Computed values

## Cu(100) with one Cu atom 1.8 Å below the surface replaced by N, N moves off-site on relaxation
rev-vdW-DF2 results
height of N relative to the top atomic plane of the clean surface: 0.57 Å
displacement Δr of N from its nominal lattice site: 2.33 Å
nearest N–Cu separation: 1.89 Å
Bader effective charge of N: -0.99 e
largest shift in a host atom's position: 0.04 Å

## interstitial N atom beneath the Ru(10-10) surface, N: 1.4 at./nm², strongest-binding site ≤ 2.15 Å deep
rev-vdW-DF2 results
height of N relative to the top atomic plane of the clean surface: -0.65 Å
nearest N–Ru separation: 1.85 Å
Bader effective charge of N: -0.93 e